First-principles data

Compound	Space group	Theory	Formation enthalpy [eV/atom]	expt.
Zr16Al4C13S7	P3m1	r2SCAN meta-GGA	-1.20	-
Ti14V8SiCH3Se42	R3, rhombohedral	r2SCAN+rVV10	-1.08	-
Ba3Sr3RhSb2	P-62m	r2SCAN meta-GGA	-0.79	-
Ba15KNpO40W7	Cm, monoclinic	HSE06 hybrid DFT	-2.71	-
Si26Tl3	P-3m1, trigonal	r2SCAN+rVV10	0.04	-
Cd2GeI4Cl2	P-3m1	r2SCAN+rVV10	-0.78	-
C7PbSnTa6Zr3	P3m1, trigonal	r2SCAN meta-GGA	-0.70	-
ClLiMoTe2	R3m, rhombohedral	r2SCAN+rVV10	-0.95	-
As12Nb3Ti13	R3, rhombohedral	r2SCAN meta-GGA	-0.92	-
Sc6Mg6ReAu11Sn12	Pm	r2SCAN meta-GGA	-0.57	-
ZnO	Immm	r2SCAN meta-GGA	-1.51	ZnO (wurtzite, P63mc): formation enthalpy -350.5 kJ/mol (298.15 K)
MnO14Rb3Rh2Sn4	P-1, triclinic	r2SCAN meta-GGA	-1.69	-
Ta	Im-3m, cubic	r2SCAN+rVV10	0.00	-
Al2AuTe4	P-3m1, trigonal	r2SCAN+rVV10	-0.29	-
AlP2Rb	P212121, orthorhombic	r2SCAN meta-GGA	-0.64	-
Sc4Zr2Cu8Be12Zn3	I4/mmm	DFT-LDA	-0.26	-